Computed values

PBEsol on r2SCAN+rVV10 geometries run on free-standing (211) slab of antipolar orthorhombic (Pbca) HfO2 with 5 cation layers, planes indexed using lattice constants 10.0, 5.2, 5.0 Å, surface oxygen replaced by NH, 4 on each face of the 89 Å² cell (remark: not checked against measurements; sensitive to the arrangement of H) finished: size of the vacuum-level shift from one face to the other = 0.00 eV
r2SCAN-D4/SMD//B3LYP-D4 run on wet-chemical scission of the organosilicate low-k model compound Si(CH3)(OH)2–OSi(OH)3 at its Si–O bond by HF combined with H3PO4 in aqueous medium, 1 M pre-complexed etchant, +3 explicit H2O, associative route (remark: this method missed its lab check; in ωB97M-V/SMD it lies below a neighboring minimum, so is no barrier from that side) finished: relative Gibbs energy of TS2 (Si-O cleavage and H transfer, 25 °C, separated reactants = 0) = 40.4 kJ/mol
rev-vdW-DF2//r2SCAN+rVV10 run on initially bare α-quartz SiO2(0001), closed by siloxane bridges, after replacing 4.9 O per nm² by S, reaction O(surface) + 1/2 S2(g) → S(surface) + 1/2 O2(g), lateral cell area of 1.44 nm² (remark: not checked against measurements) finished: average ΔE of reaction over the coverage range from zero to the present coverage = 2.82 eV
HSE06 on r2SCAN geometries run on non-crystalline In-Ga oxide of metal composition In:Ga = 2:1, O atom (bonded to 3 In and 1 Ga; 3.77 Å from the defect) at an O vacancy with one H 4.1 Å away (charge -1; as H on metal; the missing O was bonded to 1 In and 2 Ga; the metals nearest to the vacant site are In at 1.6 Å, In at 1.6 Å, In at 2.9 Å, In at 3.2 Å and Ga at 3.5 Å) (remark: such values missed their lab check; a learned potential made the glass; metals trap two of the electrons, and in HSE06 such forms are almost never as stable as charge +1) finished: nuclear quadrupole coupling constant C_Q of ¹⁷O = 3.72 MHz